Simulation summary

Q: What does HSE06 hybrid DFT give for a Si vacancy near the pseudomorphic Si0.5Ge0.5/Si(001) interface (Si side of interface 1, 3.4 Å in, site bound to 4 Si) (remark: one site in one model; the defect moves or rebonds away from this site; this method missed its lab check)?
A: The 0/-1 trap level above the Si0.5Ge0.5 valence band edge is 0.23 eV, the thermodynamic transition level (0/-1), energy below the conduction band edge of Si0.5Ge0.5 is 0.51 eV, the ε(0/-1) − E_VBM, Si is 0.74 eV, the thermodynamic transition level (0/-1), energy below the conduction band minimum of Si is 0.39 eV, the -1/-2 trap level above the Si0.5Ge0.5 valence band edge is 0.34 eV and the thermodynamic transition level (-1/-2), energy below the conduction band edge of Si0.5Ge0.5 is 0.40 eV.